Simulation summary

L12 TaRh3 [Pm-3m], Pt substituting for Ta, 1 in 8 / DFT-r2SCAN / substitution energy: 3.2 eV
Pd₃As [P1], Si-for-As substitution (SiAs), 1 in 8 / DFT-HSE06 / substitution energy: -0.8 eV
CuYSi [P6₃/mmc], La-for-Y substitution (LaY), 1 in 8 / MS1 (remark: doubtful: it includes the strain energy of another functional's geometry) / substitution energy: 0.4 eV
Al₂Ru [Fddd], Cd-for-Ru substitution (CdRu), 1 in 8 / DFT-HSE06 (remark: doubtful: it includes the strain energy of another functional's geometry) / substitution energy: 5.3 eV
NbSr₂N₃ [C2/c], P-for-N substitution (PN) (site 3 of 4), 1 in 12 / rev-vdW-DF2 (remark: doubtful: it includes the strain energy of another functional's geometry) / substitution energy: 0.8 eV
Al₅Ga₃N₇As [Cm], Sn-for-Ga substitution (SnGa) (site 1 of 3), 1 in 6 / DFT-r2SCAN / substitution energy: 2.6 eV
Cu3NbS3Se [R3m], P substituting for Se, 1 in 4 / DFT-HSE06 / substitution energy: 2.3 eV
In₁₂La₃Mg [P4/mmm], Sr-for-La substitution (SrLa) (site 1 of 2), 1 in 6 / DFT-r2SCAN / substitution energy: 0.9 eV
kesterite SnZnCu₂Se₄ [I4̄], P-for-Sn substitution (PSn), 1 in 4 / DFT-r2SCAN / substitution energy: 1.9 eV
PdScY [Pnma], Au-for-Pd substitution (AuPd), 1 in 8 / DFT-HSE06 / substitution energy: 0.1 eV
Sn₃Pd₁₂Ta [P4/mmm], Sb-for-Sn substitution (SbSn) (site 2 of 2), 1 in 6 / PET-OMAD-S (machine-learned potential) / substitution energy: 0.6 eV
ReNbS₄ [P1̄], Bi-for-Nb substitution (BiNb), 1 in 6 / HSE06+D3(BJ) / substitution energy: 4.5 eV